| formula | symmetry | case | method | remark | result |
|---|---|---|---|---|---|
| ScGe2SbTe5 | P3m1, No. 156 | - | rev-vdW-DF2 | doubtful | electron effective mass 0.26 mₑ |
| GeSSe | - | two-dimensional (2D) nanosheet, +2.4% in-plane uniaxial strain perpendicular to the shortest lattice vector | GGA-PBE | - | average nearest-neighbor distance 2.482 angstrom; vertical height h between the lowest and highest atoms 2.912 angstrom; minimum first-shell distance around Se 2.564 angstrom; first-shell Se bond distance (max.) 2.576 angstrom; in-plane strain perpendicular to the loading direction -1.326 % |
| In3GaTeSe3 | P3m1, No. 156 | -1% axial strain in the [0001] direction | HSE06@PBE | - | theoretical band gap 0.9 eV |
| RuCoAl2 | Fm-3m, No. 225 | - | GGA-PBEsol | without LO-TO splitting | highest phonon wavenumber at q = 0 (without LO–TO splitting) 357 cm^-1 |
| MgAl2SnO6 | P-3m1, No. 164 | (0001) in-plane biaxial strain of -3%, no out-of-plane cell relaxation | PBE+D3(BJ) | doubtful: the gap is so narrow that the bands may be inverted | electron effective mass 0.38 mₑ |
| Al4As3Sb | Amm2 | on the lattice of Ga4As3Sb | HSEsol | - | theoretical band gap 1.4 eV |
| Zn2Ga3AlO8 | R-3m, No. 166 | - | MACE-MPA-0 (machine-learned potential) | - | formation energy per atom -2.1 eV/atom |
| Li3Ni2NbO6 | C2/m | - | PBE+U | - | lattice constant a 5.289 angstrom; lattice parameter b 8.810 angstrom; c-axis length 5.193 angstrom; lattice parameter β (conventional cell) 112.0 degrees |
| CuAu-I Ga0.5Al0.5As | - | - | PBE+D3 | - | cell volume per atom 23 Å³ per atom |
| V6CN2 | P312, No. 149 | using the Ta6CN2 cell parameters | GGA-PBE | - | theoretical band gap 0.0 eV |
| K5TeCl3 | P-62m, No. 189 | - | HSE | - | theoretical smallest valence-to-conduction band gap at the same k-point 1.272 eV |
| HfNb2N3 | I4/mmm | - | SevenNet-0 (machine-learned potential) | - | cell volume per atom 11 Å³ per atom |